{"formula": "RbIO3", "sg": "Pmn21", "case": "(100) surface, 12.6 Å film", "xc": "MS1", "CBM depth below vacuum [eV]": 2.31}
{"formula": "Zn4MgSe4Te", "sg": "#44", "case": "(0 1 0) facet, 4.1 Å thin film", "xc": "DFT (LDA)", "remark": "doubtful: it includes the strain energy of another functional's geometry", "surface energy per unit area [J m⁻²]": 0.48}
{"formula": "SrAg2S2", "sg": "Fddd", "case": "Na substituting for Sr, 1 in 6", "xc": "DFT-HSE06", "remark": "doubtful: it includes the strain energy of another functional's geometry", "substitution energy [eV]": 3.91}
{"formula": "Sb2STe2", "case": "sheet", "xc": "HISS+SOC", "theoretical maximum gap around the Fermi energy [eV]": 1.431, "theoretical energy gap between occupied and unoccupied states [eV]": 1.431}
{"formula": "NdB3O6", "sg": "C2/c", "case": "(010) surface, 8.0 Å film", "xc": "DFT-PBEsol", "net magnetization [Bohr magnetons per atom]": 0.30}
{"formula": "wolframite-type nickel molybdate", "sg": "#13", "xc": "DFT-PBEsol", "remark": "not the ground state", "min. internuclear distance [Å]": 1.806}
{"formula": "Ga2ZnAuSc4", "sg": "#166", "xc": "DFT-r2SCAN", "a [Å]": 4.742, "c lattice constant [Å]": 23.26}
{"formula": "V2CS", "sg": "#194", "case": "Mg substituting for vanadium, substituted fraction x = 1/16", "xc": "DFT-HSE06", "DOS within ~0.4 eV of EF [states/eV per atom]": 0.252}